Computed values

W2MoN3 in P-6m2, +2% (0001) biaxial strain by DFT (PBEsol) => theoretical band gap 0.00 eV